First-principles data

Crystal  Space group  Case  Theory  Remark  Result
tetradymite Bi2Te2S  -  Si-on-Bi substitution (Si_{Bi}), site fraction 1/14  DFT-LDA  -  total spin magnetic moment of the cell 0.926 Bohr magnetons; maximum site-projected spin moment 0.349 Bohr magnetons
Al2Bi2SrO7  No. 155  Pb-on-Bi substitution (Pb_{Bi}), site fraction 1/8  r2SCAN meta-GGA  -  total spin magnetic moment of the cell 1 Bohr magnetons; maximum site-projected spin moment 0.177 Bohr magnetons
VP2O7  No. 15  Nb-on-vanadium substitution (Nb_{V}), site fraction 1/4  DFT (PBEsol)  -  total spin magnetic moment of the cell 4 Bohr magnetons; maximum site-projected spin moment 0.826 Bohr magnetons
strontium iron niobate  No. 14  neutral antisite Sr on the Nb sublattice (Sr_{Nb}), 40-atom host supercell  PBEsol+U  not the ground state  total spin magnetic moment of the cell 17 Bohr magnetons
Ru2As3P  No. 6  Re-on-Ru substitution (Re_{Ru}) (next to 5 As and 1 P), site fraction 1/8  DFT (PBEsol)  doubtful: the moment doesn't fit the electron count, so bands are partly filled on this k-mesh  total spin magnetic moment of the cell 0.501 Bohr magnetons; maximum site-projected spin moment 0.226 Bohr magnetons
MgMn2P2O8F2  P-1  Sn substituting for P, 1 in 4  r2SCAN+rVV10  -  total spin magnetic moment of the cell 1 Bohr magnetons; maximum site-projected spin moment 3.366 Bohr magnetons
NpNa4O5  No. 87  N-on-O substitution (N_{O}) (6-fold site), site fraction 1/15  r2SCAN meta-GGA  -  total spin magnetic moment of the cell 2.001 Bohr magnetons; maximum site-projected spin moment 1.256 Bohr magnetons
magnesium dioxide  No. 205  Br-on-O substitution (Br_{O}), site fraction 1/32  BLYP  -  total spin magnetic moment of the cell 1 Bohr magnetons; maximum site-projected spin moment 0.480 Bohr magnetons
Ba2TiSnO6  Fm-3m  V substituting for Sn, 1 in 4  BLYP  -  total spin magnetic moment of the cell 1 Bohr magnetons; maximum site-projected spin moment 0.813 Bohr magnetons
zirconium trisulphide  No. 11  Ag-on-Zr substitution (Ag_{Zr}), with 25% silver  r2SCAN meta-GGA  doubtful: the moment doesn't fit the electron count, so bands are partly filled on this k-mesh  total spin magnetic moment of the cell 0.567 Bohr magnetons; maximum site-projected spin moment 0.109 Bohr magnetons
TiGeO4  No. 47  N-on-O substitution (N_{O}) (next to 3 Ge), with 6.25% nitrogen  r2SCAN+D3(BJ)  -  total spin magnetic moment of the cell 1 Bohr magnetons; maximum site-projected spin moment 0.743 Bohr magnetons
Zr3Hf2S7Se3  -  vanadium-on-Hf substitution (next to 2 S and 4 Se) in a sheet, site fraction 1/4  TASK  -  total spin magnetic moment of the cell 1 Bohr magnetons; maximum site-projected spin moment 1.434 Bohr magnetons
Zn2CdSe3  No. 119  Ag-on-Cd substitution (Ag_{Cd}), site fraction 1/5  DFT-LDA  doubtful  total spin magnetic moment of the cell 0.490 Bohr magnetons; maximum site-projected spin moment 0.060 Bohr magnetons
M'-type yttrium orthotantalate  -  Sn-on-Y substitution (Sn_{Y}), site fraction 1/4  DFT (PBEsol)  doubtful  total spin magnetic moment of the cell 0.318 Bohr magnetons; maximum site-projected spin moment 0.071 Bohr magnetons
W2SSeTe2  No. 156  Sb-on-Te substitution (Sb_{Te}) (site 1 of 2), with 25% antimony  ωB97X  doubtful  total spin magnetic moment of the cell 0.040 Bohr magnetons; maximum site-projected spin moment 0.050 Bohr magnetons
Pb2CdTe3  P-3m1  neutral Te vacancy (next to 3 Cd and 3 Pb), 24-atom cell  r2SCAN+rVV10  -  total spin magnetic moment of the cell 0.000 Bohr magnetons; maximum site-projected spin moment 0.000 Bohr magnetons
RbSb  No. 14  Si-on-Sb substitution (Si_{Sb}) (8-fold site), site fraction 1/16  DFT (PBEsol)  -  total spin magnetic moment of the cell 1 Bohr magnetons; maximum site-projected spin moment 0.234 Bohr magnetons
NaRbS  No. 129  Zn-on-Na substitution (Zn_{Na}), site fraction 1/8  DFT (PBEsol)  doubtful  total spin magnetic moment of the cell 0.109 Bohr magnetons; maximum site-projected spin moment 0.006 Bohr magnetons
GaIn2NaI4  No. 10  neutral antisite I on the Na sublattice (I_{Na}), 32-atom host supercell  r2SCAN meta-GGA  doubtful: the moment doesn't fit the electron count, so bands are partly filled on this k-mesh  total spin magnetic moment of the cell 0.661 Bohr magnetons; maximum site-projected spin moment 0.111 Bohr magnetons
CuSiO3  Pmma  V substituting for Cu, 25% V  LDA+U+SOC  not the ground state  total spin magnetic moment of the cell 3.991 Bohr magnetons; maximum site-projected spin moment 1.839 Bohr magnetons; magnitude of the largest atomic orbital magnetic moment 0.100 Bohr magnetons
Al3GaAs4  No. 8  neutral antisite Al on the As sublattice (Al_{As}) (site 1 of 8), 32-atom host supercell  DFT (PBEsol)  doubtful  total spin magnetic moment of the cell 0.160 Bohr magnetons; maximum site-projected spin moment 0.022 Bohr magnetons
Zr3HfS6Se2  No. 8  Bi-on-Se substitution (Bi_{Se}) (site 1 of 2), with 12.5% bismuth  HSE06+D3(BJ)  doubtful  total spin magnetic moment of the cell 0.500 Bohr magnetons; maximum site-projected spin moment 0.152 Bohr magnetons
Bi2GeO5  No. 8  As-on-O substitution (As_{O}) (site 3 of 4), site fraction 1/20  r2SCAN meta-GGA  -  total spin magnetic moment of the cell 1 Bohr magnetons; maximum site-projected spin moment 0.357 Bohr magnetons
Sr2SnO4  P42/ncm  Re substituting for Sn, 1 in 4  r2SCAN+D3(BJ)  -  total spin magnetic moment of the cell 3 Bohr magnetons; maximum site-projected spin moment 1.668 Bohr magnetons
Mo3W  No. 225  Fe-on-Mo substitution (Fe_{Mo}) (next to 4 Mo and 4 W), with 16.7% iron  r2SCAN meta-GGA  doubtful: the moment doesn't fit the electron count, so bands are partly filled on this k-mesh  total spin magnetic moment of the cell 2.359 Bohr magnetons; maximum site-projected spin moment 2.669 Bohr magnetons
zinc orthosilicate  No. 122  Pt-on-Si substitution (Pt_{Si}), site fraction 1/4  DFT-LDA  -  total spin magnetic moment of the cell 2 Bohr magnetons; maximum site-projected spin moment 0.912 Bohr magnetons
TiHf2SiC4  No. 156  In-on-Ti substitution (In_{Ti}), site fraction 1/4  r2SCAN meta-GGA  -  total spin magnetic moment of the cell 0.962 Bohr magnetons; maximum site-projected spin moment 0.132 Bohr magnetons
Bi2Si3O9  P63/m  Er substituting for Bi, 1 in 4  DFT (PBEsol)  -  total spin magnetic moment of the cell 3 Bohr magnetons; maximum site-projected spin moment 2.849 Bohr magnetons
Ag3CsF6  No. 1  Cd-on-Ag substitution (Cd_{Ag}) (site 1 of 3), site fraction 1/9  DFT (PBEsol)  doubtful  total spin magnetic moment of the cell 0.416 Bohr magnetons; maximum site-projected spin moment 0.070 Bohr magnetons
K2NiF4-type NiRb2F4  -  neutral Rb vacancy (V_{Rb}), 28-atom host supercell  HSE06 hybrid DFT  -  total spin magnetic moment of the cell 1 Bohr magnetons
Ta2Zn3O8  No. 15  Pd-on-Ta substitution (Pd_{Ta}), site fraction 1/4  mBEEF  -  total spin magnetic moment of the cell 1 Bohr magnetons; maximum site-projected spin moment 0.450 Bohr magnetons
MnSc3Mg2S8  No. 166  neutral Sc vacancy (V_{Sc}), 28-atom host supercell  HSE12s  -  total spin magnetic moment of the cell 5 Bohr magnetons; maximum site-projected spin moment 3.947 Bohr magnetons